First-principles data

We ran GGA-PBEsol on the (11-20) surface of Cd2ZnS2Te [P3m1] (4.1 Å film) and found that its electron affinity χ is 3.58 eV.
We ran r²SCAN on a triclinic InGaB2As4(0 1 0) slab [No. 1] (7.4 Å thick layer) and found that its electron affinity χ is 4.49 eV.
We ran HSE12 on Sb_Te (site 3 of 5) in a sheet of In2Ga4Te5Se (sublattice concentration 1/15) (remark: doubtful) and found that its electron affinity χ is 5.22 eV.
When an ultrathin sheet of orthorhombic mercury selenide [No. 62] (3 layers thick) is calculated with r2SCAN+D3(BJ), the electron affinity χ is 4.59 eV.
We ran r²SCAN on a rhombohedral Ga5N2P2Sb(11-20) slab [No. 160] (3.6 Å thick layer) and found that its electron affinity χ is 3.40 eV.
When an orthorhombic Mg5SSe4(0 1 0) slab [No. 71] (8.1 Å thick layer) is calculated with GGA-PBEsol, the electron affinity χ is 3.40 eV.
When an ultrathin sheet of MoSeTe is calculated with HSEsol, the electron affinity χ is 3.79 eV.
We ran LDA+U on a monoclinic strontium pyrovanadate(1 1 0) slab [No. 12] (11.8 Å thick layer) and found that its electron affinity χ is 2.50 eV.
When an ultrathin sheet of molybdenum dichloride dioxide is calculated with r²SCAN, the electron affinity χ is 5.86 eV.
When a rhombohedral ErTlSe2(11-20) slab [No. 166] (4.1 Å thick layer) is calculated with GGA-PBEsol (remark: doubtful: the smearing may have much effect on the result), the electron affinity χ is 5.21 eV.
We ran TASK on a trigonal Cd2HgSSe2(11-20) slab [No. 156] (10.6 Å thick layer) and found that its electron affinity χ is 3.96 eV.
We ran HSE06 on the (110) surface of NpO2 [Fm-3m] (7.5 Å film) and found that its electron affinity χ is 1.79 eV.
When an ultrathin sheet of orthorhombic Pd2Se3 [No. 63] (3 layers thick) is calculated with r2SCAN+D3(BJ), the electron affinity χ is 4.55 eV.
We ran r²SCAN on an orthorhombic Sr2GdO4(1 0 0) slab [No. 55] (6.1 Å thick layer) and found that its electron affinity χ is 4.77 eV.
When a (010) thin film of Fe2PVO7 (approximately 8 Å in thickness, {11-20}-oriented in the parent hexagonal frame, selenium in place of the outermost oxygen) is calculated with HSE06, the electron affinity χ is 4.95 eV.
We ran GGA-PBEsol on V_S× in a sheet of Ga2TeS (32 atoms per supercell) and found that its electron affinity χ is 4.60 eV.